A F-for-O substitution in HfZrO4 in Pc (ordered alloy, ground-state structure in each charge state) was studied in HSE06 (remark: not checked against measurements), where its min eig(Pij), elastic dipole tensor, q = -1, EF − E_VBM = 0 (positive for expansion) equals 0.8 eV, its P2 (principal elastic dipole components ordered P1 ≤ P2 ≤ P3, positive = expansive), q = -1, EF = E_VBM equals 6.0 eV and its highest elastic dipole principal value for the defect with charge -1, Fermi level at the top of the valence band (expansion positive) equals 12.6 eV.

A Sn-for-Mo substitution in C11b MoSi2 was studied in RPBE (remark: not checked against measurements), where its lowest principal value of the force dipole tensor (positive when it dilates the crystal) equals 10.5 eV, its median of the three elastic dipole tensor eigenvalues (positive when the crystal tends to expand) equals 19.8 eV and its maximum eigenvalue of the elastic dipole tensor Pij (positive = expansive) equals 19.8 eV.

An As-for-O substitution in corundum (Al2O3) (lowest-energy configuration for each charge state) was studied in HSE06 (remark: the supercell may bias an open shell's anisotropy; not checked against measurements), where its lowest principal value of the force dipole tensor at defect charge q = 0 (positive when it dilates the crystal) equals 18.8 eV, its P2 (q = 0), elastic dipole tensor eigenvalue with P1 ≤ P2 ≤ P3 (positive for expansion) equals 33.3 eV and its maximum eigenvalue of the elastic dipole tensor Pij for q = 0 (positive = expansive) equals 42.8 eV.

Within HSE06, B on Si's site next to interstitial O in 4H-SiC in P63mc (in its lowest form at each charge) (remark: not checked against measurements) is found to have a min eig(Pij), elastic dipole tensor, q = -1, EF − E_VBM = 0 (positive for expansion) of -4.2 eV, a P2 (principal elastic dipole components ordered P1 ≤ P2 ≤ P3, positive = expansive), q = -1, EF = E_VBM of -3.9 eV and a highest elastic dipole principal value for the defect with charge -1, Fermi level at the top of the valence band (expansion positive) of 21.4 eV.

O on C's site next to O on C's site in C in Fd-3m (in its lowest form at each charge) was studied in DD-r2SCAN, where its min eig(Pij), elastic dipole tensor, q = +2, EF − E_VBM = 0 (positive for expansion) equals -2.0 eV, its P2 (principal elastic dipole components ordered P1 ≤ P2 ≤ P3, positive = expansive), q = +2, EF = E_VBM equals -2.0 eV and its highest elastic dipole principal value for the defect with charge +2, Fermi level at the top of the valence band (expansion positive) equals 27.7 eV.

Li on Zn's site in InGaZnO4 in P2/m (with its cations ordered, in its lowest form at each charge) was studied in HSEsol (remark: the supercell may bias an open shell's anisotropy; not checked against measurements), where its lowest principal value of the force dipole tensor at defect charge q = 0 (positive when it dilates the crystal) equals -2.3 eV, its P2 (q = 0), elastic dipole tensor eigenvalue with P1 ≤ P2 ≤ P3 (positive for expansion) equals -1.1 eV and its maximum eigenvalue of the elastic dipole tensor Pij for q = 0 (positive = expansive) equals 0.8 eV.

A vacancy–W defect pair (V_Rh–W_Rh) in Rh in Fm-3m (in the most stable geometry along its diffusion pathway) was studied in r2SCAN (remark: a rival form or path lies close; the same calculation in PBEsol missed its lab check), where its lowest principal value of the force dipole tensor (positive when it dilates the crystal) equals -5.4 eV, its median of the three elastic dipole tensor eigenvalues (positive when the crystal tends to expand) equals -5.4 eV and its maximum eigenvalue of the elastic dipole tensor Pij (positive = expansive) equals -5.3 eV.

Within r2SCAN, a Fe-for-Al substitution in wurtzite AlN in P63mc (lowest-energy configuration for each charge state) (remark: not checked against measurements) is found to have a lowest principal value of the force dipole tensor at defect charge q = 0 (positive when it dilates the crystal) of 3.3 eV, a P2 (q = 0), elastic dipole tensor eigenvalue with P1 ≤ P2 ≤ P3 (positive for expansion) of 3.5 eV and a maximum eigenvalue of the elastic dipole tensor Pij for q = 0 (positive = expansive) of 3.5 eV.